compound & case & functional & remark & result \\
\hline
bare Mo(110) & reaction Si(NCO)4 → Si(NCO)3* + NCO* at a full inhibitor layer of aniline (bound by aniline → C6H6N* + ½ H2; 2.6 per nm²), less one molecule per cell,, 1.54 nm² cell, gas at 10 Pa & transition-state theory on optB88-vdW//r2SCAN+rVV10 & not checked against measurements; the product can fall back, so it assumes a further step that takes 1 s; with estimated vibrations & log10 of the net rate per site in s⁻¹ at 150 °C, ignoring competing reactions 1.3; log10 of the net rate per site in s⁻¹ at 250 °C, ignoring competing reactions 1.1; log10 of the net rate per site in s⁻¹ at 350 °C, ignoring competing reactions 0.9 \\
Rh(111) (clean surface) & reaction MoOCl4 → MoOCl3* + Cl*, 0.99 nm² cell, gas at 10 Pa & transition-state theory on r2SCAN+rVV10 & this method missed its lab check on sticking probabilities; a lower, reacted state exists; an upper limit; no saddle was found; r2SCAN+rVV10's magnetism here may be an artefact & log10 of the net rate per site in s⁻¹ at 150 °C, ignoring competing reactions 4.2; log10 of the net rate per site in s⁻¹ at 250 °C, ignoring competing reactions 4.2; log10 of the net rate per site in s⁻¹ at 350 °C, ignoring competing reactions 4.1; log10 of the net rate per site in s⁻¹ at 450 °C, ignoring competing reactions 4.1 \\